B2 Mg1 O4 (C2/c) by r²SCAN (remark: without LO-TO splitting) → highest phonon wavenumber at q = 0 (without LO–TO splitting) 1144 cm-1
Rb1 Sm1 Te2 (R-3m) by r2SCAN+rVV10 and r2SCAN → Fröhlich coupling constant α for electrons 1.69, Eb (electron polaron) 32 meV, electron polaron effective mass 0.68 m_e, hole Fröhlich parameter αh 1.64, polaron binding energy Ep (holes) 31 meV, polaronic hole mass 0.66 m_e
Au3 C6 Cd1 K1 N6 (P312) by r²SCAN → one-dimensional rms displacement of K atoms at 298 K 0.189 angstrom, one-dimensional rms displacement of Cd atoms at 298 K 0.148 angstrom, one-dimensional rms displacement of Au atoms at 298 K 0.176 angstrom, one-dimensional rms displacement of C atoms at 298 K 0.176 angstrom, one-dimensional rms displacement of N atoms at 298 K 0.189 angstrom
Bi1 Cu2 O4 (I41/a) by r²SCAN → net magnetic moment μ 0.0 μB/atom
La1 Na1 O4 Ti1 (P4/nmm), conduction-band electrons by HSE06 with spin–orbit coupling → maximum power factor per unit relaxation time (PF/τ) at room temperature 8.9 ×10¹⁰ W/(m K² s), maximum power factor per unit relaxation time (PF/τ) at 600 K 17 ×10¹⁰ W/(m K² s), maximum power factor per unit relaxation time (PF/τ) at 900 K 25 ×10¹⁰ W/(m K² s)
3R-AgRhO2, positive charge carriers (holes) by HSE06 with spin–orbit coupling → Seebeck coefficient (1e+18 cm⁻³ doping, 900 K) 848 μV K⁻¹, Seebeck coefficient (1e+19 cm⁻³ doping, 900 K) 650 μV K⁻¹, Seebeck coefficient (1e+20 cm⁻³ doping, 900 K) 452 μV K⁻¹, Seebeck coefficient (1e+21 cm⁻³ doping, 900 K) 255 μV K⁻¹
zinc-blende SnGe by r²SCAN → peak center of the strongest Raman line 236 cm-1
H2 Mn2 O6 S1 (C2/c) by r2SCAN+U → highest phonon frequency ω_max 3683 cm-1, highest long-wavelength LO phonon frequency ωLO 3683 cm-1, phonon band centre 660 cm-1, θD (from mean phonon frequency) 1267 K, largest phonon band gap 2461 cm-1, zero-point vibrational energy 122.8 meV atom⁻¹
Ag1 Ga1 O4 Pd1 (Imma) by HSE → electronic contribution to the dielectric constant 7.04, refr. index 2.65, birefringence Δn 0.426, electronic zero-frequency reflectivity R(0) 0.205, electronic contribution to the polarizability 13.3 Å³ per formula unit
In1 S1 Sb1 (C2/m), at T = 600 K by r2SCAN+rVV10 → median group velocity of heat-carrying phonons along the direction of lowest thermal conductivity 0.80 km/s, median lifetime of the phonons responsible for heat conduction along the hardest heat-flow direction 12 ps
gamma-Sn3N4, at T = 300 K by r²SCAN → phonon frequency below which 50% of the heat is carried for a grain size of 100 nm 102 cm-1, phonon frequency below which 90% of the heat is carried for a grain size of 100 nm 237 cm-1
Hf1 In2 Mg1 O6 (R3), at T = 600 K by r²SCAN → phonon thermal conductivity along the a axis 3.6 W/m-K, lattice thermal conductivity κl in the b direction 3.6 W/m-K, κL,c 3.7 W/m-K
Cd1 Cu2 S3 Se1 Si1 (Cm), conduction-band electrons by r2SCAN with spin–orbit coupling → Seebeck coefficient (1e+18 cm⁻³ doping, 300 K) -286 μV K⁻¹, Seebeck coefficient (1e+19 cm⁻³ doping, 300 K) -117 μV K⁻¹, Seebeck coefficient (1e+20 cm⁻³ doping, 300 K) -32 μV K⁻¹
MnAlO3 (P-1) by r2SCAN+U and HSE06 → wavenumber of the most intense infrared band 554 cm-1, integrated intensity of the strongest infrared absorption band 723 km/mol, total intensity of the IR-active modes 4472 km/mol, frequency of the highest polar LO mode 834 cm-1
Bi2 Ge1 Se4 (R3m) by r2SCAN+rVV10 and r2SCAN → wavenumber of the most intense infrared band 93 cm-1, integrated intensity of the strongest infrared absorption band 2092 km/mol, total intensity of the IR-active modes 3019 km/mol, frequency of the highest polar LO mode 202 cm-1
L10 MnPd (P4/mmm) by r²SCAN (remark: without LO-TO splitting) → highest phonon wavenumber at q = 0 (without LO–TO splitting) 224 cm-1
ScNbIr2Sb2 (Pmn21) by r2SCAN with spin–orbit coupling (remark: The undoped crystal's own electrons and holes change the coefficient by 10 μV/K or more up to 10¹⁸ per cm³ at 600 K and up to 10¹⁹ at 900 K, and the second set's often at heavier doping and lower temperature too. Those values, of which some even have their sign reversed, hang on the gap, and on giving electrons and holes the same relaxation time. HSE06 gives these bands a gap of 0.94 eV) → undoped electrical conductivity over relaxation time along the a axis at room temperature 8.7e-05 ×10¹⁸ per Ω m s, undoped electrical conductivity over relaxation time along the a axis at 600 K 0.046 ×10¹⁸ per Ω m s, undoped electrical conductivity over relaxation time along the a axis at 900 K 0.46 ×10¹⁸ per Ω m s, conductivity-to-relaxation-time ratio (undoped, b direction, 300 K) 1.8e-05 ×10¹⁸ per Ω m s, conductivity-to-relaxation-time ratio (undoped, b direction, 600 K) 0.0087 ×10¹⁸ per Ω m s, conductivity-to-relaxation-time ratio (undoped, b direction, 900 K) 0.080 ×10¹⁸ per Ω m s
Ca2 O1 P2 Sr2 (I4/mmm) by r²SCAN → one-dimensional rms displacement of Sr atoms at 298 K 0.102 angstrom, one-dimensional rms displacement of Ca atoms at 298 K 0.095 angstrom, one-dimensional rms displacement of P atoms at 298 K 0.090 angstrom, one-dimensional rms displacement of O atoms at 298 K 0.089 angstrom
Ga1 N1 O2 Zn2 (Cmc21) by r²SCAN → dω/dP of the highest-frequency phonon 5.1 cm-1/GPa, Grüneisen parameter γi of the highest-wavenumber mode 1.14, smallest Gruneisen parameter of phonon modes at 50 cm-1 and above -0.9, bulk modulus B 160 GPa
Bi2 In4 S9 (P21/m), at T = 300 K by r2SCAN+rVV10 → median group velocity of heat-carrying phonons along the direction of lowest thermal conductivity 1.2 km/s, median lifetime of the phonons responsible for heat conduction along the hardest heat-flow direction 12 ps
F7 La1 Sn1 (P21/c) by r²SCAN → one-dimensional rms displacement of La atoms at 298 K 0.084 angstrom, one-dimensional rms displacement of Sn atoms at 298 K 0.084 angstrom, one-dimensional rms displacement of F atoms at 298 K 0.138 angstrom
Cs1 La1 S2 (R-3m) by r2SCAN+rVV10 → rms thermal displacement of Cs atoms parallel to c at 298 K 0.117 angstrom, 298 K rms displacement ⟨u_⊥c²⟩^(1/2) of cesium atoms 0.145 angstrom, rms thermal displacement of La atoms parallel to c at 298 K 0.104 angstrom, 298 K rms displacement ⟨u_⊥c²⟩^(1/2) of lanthanum atoms 0.086 angstrom, rms thermal displacement of S atoms parallel to c at 298 K 0.106 angstrom, 298 K rms displacement ⟨u_⊥c²⟩^(1/2) of sulfur atoms 0.103 angstrom
pseudocubic Si3P4 (P-43m) by r²SCAN → silicon phonon band centre 343 cm-1, phosphorus phonon band centre 293 cm-1
1T-HfS2 (P-3m1) by r²SCAN → 1D RMS atomic displacement (S, 0 K) 4.8 pm, 1D RMS atomic displacement (S, 300 K) 9.2 pm, 1D RMS atomic displacement (Hf, 0 K) 3.5 pm, 1D RMS atomic displacement (Hf, 300 K) 9.7 pm